Simulation summary

Q: What does PBEsol ΔSCF on r²SCAN+rVV10 geometries give for a C atom (bonded to H and 2 C; one of 3 alike) of intact adsorbed pyridine on a-HfO2 (6.7 OH/nm²) (coverage 0.84 per nm²) (remark: not checked against measurements; one small patch, and a learned potential made the glass)?
A: The core-level C 1s binding-energy shift relative to C bonded to H and 2 C in gaseous pyridine, a mean over 3 such atoms is -0.94 eV.

Q: What does PBEsol ΔSCF on r²SCAN geometries give for a Si-site vacancy paired with F at an interstitial site (V_Si–F_i) in 4H-carborundum in P6_3mc, #186 (4H polytype, charge -3, on the Si site with 4 C at 1.88 to 1.89 Å, atom: C with 3 Si at 1.76 to 1.77 Å, 2.5 Å from the defect) (remark: such values missed their lab check)?
A: The ΔE_B(C 1s) relative to the same site in the perfect lattice is -2.98 eV and the ΔE_B(C 1s) relative to the perfect-crystal C site average is -3.01 eV.

Task: estimate the r²SCAN ΔSCF on r²SCAN+rVV10 geometries result for a C atom (bonded to 3 H and C; one of 4 alike) of intact adsorbed Si(OEt)4 on bare, distorted (100) surface of cubic TaN (coverage 0.65 per nm²) (remark: not checked against measurements; the thin slab distorts; the surface is metastable, as it has a lower form; the slab is probably too thin, so it may be 0.4 eV off; the hole is probably overscreened in this small cell).
Answer: core-level C 1s binding-energy shift (relative to C bonded to 3 H and C in gaseous Si(OEt)4, after adding the adsorbate-free surface's work function) -1.11 eV and final-state (screening) part of the C 1s shift (relative to C bonded to 3 H and C in gaseous Si(OEt)4, after adding the adsorbate-free surface's work function) -2.00 eV

Task: estimate the r²SCAN ΔSCF on r²SCAN+rVV10 geometries result for a C atom (in C2H5Zn; bonded to 3 H and C) of reacted ZnEt2 (split into C2H6OZn (with OH from the slab, on O) and C2H5 (on Ge)) on Ge(100)-(2×1) with every dimer capped by one OH and one H, the OH groups aligned on one side of the row (coverage 0.78 per nm²) (remark: not checked against measurements; other products may be lower).
Answer: C 1s core-level shift (CLS) relative to C bonded to 3 H and C in gas-phase ZnEt2 -1.31 eV, initial-state part of the C 1s shift (relative to C bonded to 3 H and C in gaseous ZnEt2) 0.12 eV and screening part of the C 1s XPS binding-energy shift relative to C bonded to 3 H and one C in gas-phase DEZ -1.43 eV

Task: estimate the PBEsol ΔSCF on r²SCAN+rVV10 geometries result for a C atom (bonded to H and 2 C, and to W of the surface; one of 2 alike) of intact adsorbed Pt(MeCp)Me3 on bare W(110) (coverage 0.88 per nm²) (remark: not checked against measurements; partly dissociated, with a bond stretched by over 18%; at best metastable, as a reacted form is lower).
Answer: core-level C 1s binding-energy shift (relative to C bonded to H, 2 C and Pt in gaseous Pt(MeCp)Me3, C-C 1.43 Å, C-Pt 2.33 Å, after adding the adsorbate-free surface's work function) -1.39 eV

Q: What does HSE06 ΔSCF on r²SCAN geometries give for C incorporated on the As sublattice paired with Si incorporated on the B sublattice (C_As–Si_B) in cubic boron monoarsenide in F-43m, #216 (charge 0, atom: C with 3 B at 1.72 Å and 1 Si at 1.89 Å, part of the defect) (remark: such values missed their lab check; one k-point can split like atoms by about 0.3 eV)?
A: The C 1s binding energy minus that of carbon substituting for arsenic in charge state -1 is 0.66 eV.

Task: estimate the HSE06 ΔSCF on r²SCAN geometries result for C on As's site next to interstitial H in zinc-blende AlAs in F-43m (charge -2, atom: C with 4 Al at 1.97 to 2.02 Å, part of the defect) (remark: such values missed their lab check; one k-point can split like atoms by about 0.3 eV).
Answer: C 1s binding energy minus that of carbon substituting for arsenic in charge state -1 -0.77 eV

Q: What does r²SCAN ΔSCF on r²SCAN+rVV10 geometries give for a C atom (in C12H29N3Ta; bonded to N and 3 C) of the adsorbed product of the step O-H* + Ta(NtBu)(NEt2)3 → O-Ta(NtBu)(NEt2)2* + HNEt2 on hydroxylated hexagonal La2O3(0001) with a surface OH concentration of 10.0 × 10¹⁴ cm⁻² (coverage 0.83 per nm²) (remark: not checked against measurements; one of several forms of this termination; the surface is metastable, as it has a lower form; the product may have lower forms; a little less sure, as it converged slowly)?
A: The core-level C 1s binding-energy shift (relative to C bonded to N and 3 C in gaseous Ta(NtBu)(NEt2)3) is -1.41 eV and the final-state (screening) part of the C 1s shift (relative to C bonded to N and 3 C in gaseous Ta(NtBu)(NEt2)3) is -0.79 eV.

Task: estimate the r²SCAN ΔSCF on r²SCAN+rVV10 geometries result for a C atom (in C7H9Mn; bonded to 3 H and C) of the adsorbed product of the step Si-H* + Mn(EtCp)2 → Si-Mn(EtCp)* + EtCpH on H–Si(100)(2×1) with one Si–H bond per dimer atom (coverage 0.85 per nm²) (remark: not checked against measurements; the free molecule's spin state is unsure; the product may have lower forms).
Answer: C 1s CLS relative to C coordinated to 4 H in an isolated CH4 molecule -0.94 eV, ΔBE_initial(C 1s) vs. C bonded to 4 H in CH4(g) 0.89 eV and C 1s core-level shift minus its initial-state part, relative to C bonded to 4 H in gas-phase CH4 -1.83 eV

Task: estimate the PBEsol ΔSCF on HSE06 geometries result for a C atom (bonded to 1 F at 1.43 Å and 3 Si at 1.90 to 1.96 Å; bonded to the added F; 0.9 Å into the 4H-SiC from the interface at the C face (000-1) of 4H-SiC) at a C dangling bond (backed by three Si) with added F (charge 0; 0.2 Å into the 4H-SiC from the interface at the C face (000-1) of 4H-SiC) in a stack of nitrided SiO2 film on the polar 4H-SiC surfaces (remark: atoms' shifts narrowly missed their lab check; one small model of the interface).
Answer: C 1s CLS vs. the mean BE inside defect-free 4H-SiC 2.43 eV, initial-state contribution to the C 1s core-level shift relative to the mean line position inside defect-free 4H-SiC 2.14 eV and final-state shift ΔE_final(C 1s) vs. the mean line inside defect-free 4H-SiC 0.29 eV

Task: estimate the PBEsol ΔSCF on r²SCAN+rVV10 geometries result for a C atom (bonded to 2 H, C and Al; one of 3 alike) of intact adsorbed AlEt3 on TiN(111) with a complete NH monolayer at the would-be N positions (coverage 1.08 per nm²) (remark: not checked against measurements; an idealized termination; the hole is probably overscreened in this small cell).
Answer: core-level C 1s binding-energy shift (relative to C bonded to 2 H, C and Al in gaseous AlEt3, after adding the adsorbate-free surface's work function) -3.10 eV

Task: estimate the r²SCAN ΔSCF on r²SCAN+rVV10 geometries result for a C atom (in CH3; bonded to 3 H, and to 3 Rh of the surface) of the adsorbed product of the step Pt(MeCp)Me3 → Pt(MeCp)Me2* + Me* on bare Rh(111) (coverage 1.01 per nm²) (remark: not checked against measurements; the product may have lower forms).
Answer: core-level C 1s binding-energy shift (relative to C bonded to 3 H and C in gaseous Pt(MeCp)Me3, after adding the adsorbate-free surface's work function) -1.66 eV, initial-state part of the C 1s shift (relative to C bonded to 3 H and C in gaseous Pt(MeCp)Me3, after adding the adsorbate-free surface's work function) 1.86 eV and final-state (screening) part of the C 1s shift (relative to C bonded to 3 H and C in gaseous Pt(MeCp)Me3, after adding the adsorbate-free surface's work function) -3.52 eV

Task: estimate the r²SCAN ΔSCF on r²SCAN+rVV10 geometries result for a C atom (in C4F5; bonded to F and 2 C, and to Ga of the surface) of reacted hexafluorobutadiene (split into F (on Ga) and C4F5 (on Ga and O)) on bare (010) face of beta-Ga2O3 (coverage 0.73 per nm²) (remark: not checked against measurements; the surface is metastable, as it has a lower form; other products may be lower).
Answer: core-level C 1s binding-energy shift relative to C bonded to 2 C and F in gaseous C4F6 -1.62 eV, initial-state part of the C 1s shift (relative to C bonded to 2 C and F in gaseous C4F6) 0.22 eV and final-state (screening) part of the C 1s shift (relative to C bonded to 2 C and F in gaseous C4F6) -1.84 eV

Q: What does r²SCAN ΔSCF on r²SCAN+rVV10 geometries give for a C atom (bonded to H and 2 C; one of 3 alike) of intact adsorbed pyridine on bare (0001) surface of α-Al2O3 (coverage 0.73 per nm²) (remark: not checked against measurements; less sure, as electrons probably drifted into a level that the hole pulls down)?
A: The core-level C 1s binding-energy shift relative to C bonded to H and 2 C in gaseous pyridine, a mean over 3 such atoms is 0.55 eV and the final-state (screening) part of the C 1s shift (relative to C bonded to H and 2 C in gaseous pyridine, a mean over 3 such atoms) is -0.87 eV.

Task: estimate the PBEsol ΔSCF on r²SCAN+rVV10 geometries result for a C atom (bonded to 3 H and C; one of 6 alike) of intact adsorbed Al(iPr)3 on α-cristobalite SiO2(101) with 4.9 Q³ silanols/nm² (coverage 0.61 per nm²) (remark: not checked against measurements).
Answer: core-level C 1s binding-energy shift (relative to C bonded to 3 H and C in gaseous Al(iPr)3, a mean over 6 such atoms) -1.08 eV

Task: estimate the r²SCAN ΔSCF on r²SCAN+rVV10 geometries result for a C atom (in C5H16NSi, which has no bond to the surface; bonded to 3 H and Si; one of 3 alike) of reacted SiMe3(NMe2) (turned into C5H16NSi (with H from the slab, with no bond to the surface)) on amorphous Ta2O5 with 4.7 OH per nm² (coverage 0.79 per nm²) (remark: not checked against measurements; one small patch, and a learned potential made the glass; the surface is metastable, as it has a lower form; other products may be lower).
Answer: ΔE_B(C 1s) relative to C bound to one Si and 3 H in gaseous (CH3)3SiN(CH3)2 0.10 eV, initial-state contribution to the C 1s core-level shift relative to C bonded to 3 H and Si in gas-phase SiMe3(NMe2) 1.02 eV and relaxation contribution to the C 1s XPS chemical shift (referenced to C with 3 H and one Si as bonded neighbors in TMSDMA vapor) -0.92 eV

Task: estimate the PBEsol ΔSCF on r²SCAN+rVV10 geometries result for a C atom (in C13H17HfO; bonded to 3 H and C; C-C 1.49 Å) of reacted Hf(MeCp)2Me(OMe) (split into C13H17HfO (on Ru) and CH3 (on Ru)) on bare Ru(0001) (coverage 0.63 per nm²) (remark: not checked against measurements; other products may be lower).
Answer: core-level C 1s binding-energy shift (relative to C bonded to 3 H and C in gaseous Hf(MeCp)2Me(OMe), after adding the adsorbate-free surface's work function) -0.50 eV

Task: estimate the HSE06 ΔSCF on r²SCAN+rVV10 geometries result for a C atom (bonded to 3 H and N; one of 8 alike) of intact adsorbed Hf(NMe2)4 on AlN (10-10) face with all top aluminum sites singly occupied by OH and all top nitrogen sites singly occupied by hydrogen (coverage 1.08 per nm²) (remark: not checked against measurements; the surface is metastable, as it has a lower form; at best metastable, as a reacted form is lower).
Answer: C 1s core-level shift (CLS) vs. C bonded to 3 H and N in gas-phase TDMAH, averaged over 8 such atoms -0.96 eV

Task: estimate the PBEsol ΔSCF on r²SCAN+rVV10 geometries result for a C atom (in CH3AlCl; bonded to 3 H and Al) of the adsorbed product of the step O-H* + AlMe2Cl → O-AlMeCl* + CH4 on surface-hydroxylated m-ZrO2(001) (7.5 OH_br/nm²) (coverage 0.93 per nm²) (remark: not checked against measurements; the product may have lower forms).
Answer: C 1s core-level shift with respect to C bound to 3 H and Al in gaseous dimethylaluminum chloride -1.94 eV

Q: What does r²SCAN ΔSCF on r²SCAN+rVV10 geometries give for a C atom (in CH3Al; bonded to 3 H and Al) of reacted AlMe3 (split into CH3Al (on O), CH3 (on O) and CH3CuO (with CuO from the slab, with no bond to the surface)) on pristine Cu2O(111) (coverage 0.81 per nm²) (remark: not checked against measurements; another termination may be more stable; the surface is metastable, as it has a lower form; includes a rearrangement of the slab; other products may be lower)?
A: The C 1s binding energy shift relative to C bonded to 3 H and Al in gas-phase trimethylaluminum is -0.68 eV, the C 1s BE shift (initial-state only, vs. C bound to 3 H and Al in Me3Al gas) is 0.59 eV and the final-state part of the C 1s binding-energy shift vs. C bonded to 3 H and Al in gas-phase TMA is -1.27 eV.

Task: estimate the PBEsol ΔSCF on r²SCAN+rVV10 geometries result for a C atom (bonded to 3 C, and to Pd of the surface) of intact adsorbed Ru(EtCp)2 on Pd(111) (clean surface) (coverage 0.95 per nm²) (remark: not checked against measurements; partly dissociated, with a bond stretched by over 18%).
Answer: core-level C 1s binding-energy shift (relative to C bonded to 3 C and Ru in gaseous Ru(EtCp)2, after adding the adsorbate-free surface's work function) -0.56 eV

Q: What does HSE06 ΔSCF on r²SCAN+rVV10 geometries give for a C atom (in C2H6N; bonded to 3 H and N; one of 2 alike) of the adsorbed product of the step Hf(NMe2)4 → Hf(NMe2)3* + NMe2* on bare rutile TiO2(110) (coverage 0.87 per nm²) (remark: not checked against measurements; the product may have lower forms)?
A: The C 1s core-level shift (CLS) vs. C bonded to 3 H and N in gas-phase TDMAH, averaged over 8 such atoms is 0.32 eV.

Task: estimate the RPBE ΔSCF on r²SCAN+rVV10 geometries result for a C atom (in CH3Al; bonded to 3 H and Al) of the adsorbed product of the step AlMe2* → AlMe* + Me* (earlier: AlMe3 monomer dissociates at its bond to Me) on Al(111) (clean surface) (coverage 0.91 per nm²) (remark: not checked against measurements; the product may have lower forms).
Answer: ΔBE(C 1s) vs. C bonded to 3 H and Al in AlMe3(g) (adsorbate-free surface work function added) -1.73 eV

Q: What does r²SCAN ΔSCF give for Al on C's site next to N on C's site in C in Fd-3m (charge -2, atom: C with 3 C at 1.51 to 1.52 Å and 1 Al at 1.87 Å, 1.9 Å from the defect) (remark: such values missed their lab check; one k-point can split like atoms by about 0.3 eV)?
A: The binding-energy shift of the C 1s photoemission peak from its position in the defect-free material is -3.83 eV, the initial-state component of the carbon 1s XPS chemical shift, referenced to the defect-free host is -3.94 eV and the final-state contribution to the C 1s core-level shift relative to the perfect crystal is 0.11 eV.